First-principles data

r2SCAN meta-GGA gives Au substituting for Co in Co2ZrSi2 (I4/mmm) (1 in 10) a substitution energy of 1.62 eV.
r2SCAN meta-GGA predicts that Zr3PdNiCuAl3 (P-6) has a lattice parameter a of 6.657 angstrom and a lattice constant c of 3.909 angstrom.
r2SCAN meta-GGA predicts that indium substituting for gold in L10 CuAu (P4/mmm) (1 out of 16) has a substitution energy of -0.03 eV.
DFT (PBEsol) gives Sr2AsBr (I41/amd) a V/N of 31.6 A^3/atom.
r2SCAN meta-GGA gives a neutral copper-on-arsenic antisite defect in CuCsAs (C2/m) (relative to the pure elements, supercell of 36 atoms) an E_form of 2.23 eV.
DFT-LDA predicts that Zn5Au2Ir (I4/mmm) has a density of states N(E) averaged over approximately EF ± 0.2 eV of 0.261 states/eV per atom.
DFT (PBEsol) gives the (010) face of Ag3SiTe4 (Pmn21) (7.6 Å thick film) a vacuum work function of 5.15 eV.
DFT (PBEsol) predicts that Ni2AgCuBa2F12 (C2) has a V/N of 15.6 A^3/atom.
r2SCAN meta-GGA gives phosphorus substituting for oxygen (site 4 of 8) in TiTa2HfO8 (Cm) (1 out of 24) a density of states N(E) averaged over approximately EF ± 0.4 eV of 0.232 states/eV per atom.
r²SCAN+D3(BJ) gives Sn2Nb3TaO12 (P1) a mh* (harmonic average over directions) of 0.999 m_0 and an alloy formation enthalpy from the C2/c parent compounds Ta2SnO6 and Nb2SnO6 of 0.167 meV atom⁻¹.
r2SCAN meta-GGA gives a (110) film of CuAu5Sn4 (about 12 Å thick, with Ag for the outermost Sn) a calculated bandgap energy of 0.00 eV.
r2SCAN meta-GGA predicts that K2MnH6 (Fm-3m) (remark: doubtful) has a mh* (harmonic average over directions) of 3.063 m_0.
vdW-DF2 predicts that cadmium substituting for indium (next to 4 As) in In5NAs4 (I-4) (1 out of 20) has a substitution energy of 0.71 eV.
DFT (PBEsol) predicts that VNb2S6 (P-31m) (remark: doubtful: it includes the strain energy of another functional's geometry) has an alloy formation enthalpy from the P-3m1 parent compounds VS2 and NbS2 of 27.16 meV atom⁻¹.
rMS-RPBEl predicts that a (110) film of PtGe2 (about 11 Å thick) has a vacuum work function of 4.61 eV.
r2SCAN meta-GGA predicts that a (10-10) film of Mg3Y3Pd2Au (about 13 Å thick (on the ordered crystal's own axes)) has a density of states N(E) averaged over approximately EF ± 0.2 eV of 0.819 states/eV per atom.
HSE06 hybrid DFT gives the (100) surface of FeB (Cmcm) (4.2 Å film) a net spin moment of 1.29 μB per atom.
r2SCAN meta-GGA predicts that the (11-20) face of Al2TaTi3C2 (P3m1) (4.6 Å thick film) has a mean nearest-neighbour distance of 2.214 angstrom, a z_max − z_min of the slab's atomic positions of 3.055 angstrom and a separation of the closest pair of atoms of 2.006 angstrom.
WC predicts that neutral interstitial oxygen in HfBa6O8 (Fm-3m) (30-site supercell) has a calculated width of the largest electronic gap close to EF of 2.609 eV and a calculated energy gap between occupied and unoccupied states of 2.609 eV.
r²SCAN+SOC gives InAg2 (Pnma) (remark: doubtful: it includes the strain energy of another functional's geometry) a ΔEf of -0.04 eV atom⁻¹.
optB88-vdW gives the (10-10) face of Al2Co3Mo3 (R32) (10.0 Å thick film) (remark: doubtful: it includes the strain energy of another functional's geometry) a surface energy per unit area of 2.34 J/m2.
N12 predicts that the (110) surface of TiTaMoCo (F-43m) (4.3 Å film) (remark: doubtful) has a density of states N(E) averaged over approximately EF ± 0.2 eV of 0.954 states/eV per atom.
DFT (PBEsol) gives barium substituting for cesium (next to 1 Cl and 5 I) in Cs4ClI3 (Cmmm) (1 out of 16) (remark: doubtful) a net spin magnetic moment per cell of 0.495 μB and a largest local magnetic moment (spin contribution) of 0.051 μB.
HSE06 hybrid DFT gives a (110) slab of Pt4Co5 (parent-cubic {100} orientation, with a thickness of about 11 Å) a density of states N(E) averaged over approximately EF ± 0.2 eV of 0.331 states/eV per atom, a spin polarisation in the vicinity of the Fermi level of -31.62 % and a largest local magnetic moment (spin contribution) of 2.336 μB.